Compound & Symmetry & System & Method & Result \\
\hline
delta-TiN & - & neutral V$_\text{Ti}$, cell size N$_{atoms}$ = 32 & r²SCAN & average outward relaxation of the first-neighbor shell around the defect 0.048 Å; largest displacement of a host atom 0.067 Å \\
Ti & - & (0001) film, about 9 Å thick, with Ta for the outermost Ti & GGA-PBE & computed band-gap energy 0.00 eV \\
ScYAlN3 & P3m1 & (11-20) surface, 7.9 Å film & LDA & average nearest-neighbor distance 2.046 Å; slab thickness between the outermost nuclei 6.819 Å; shortest nearest-neighbor distance 1.857 Å \\
C15 SrPt$_{2}$ & - & neutral H$_\text{i}$, supercell size: 24 atoms, chemical potential limit: Pt-rich & MACE-MPA-0 (machine-learned potential) & formation enthalpy 0.18 eV \\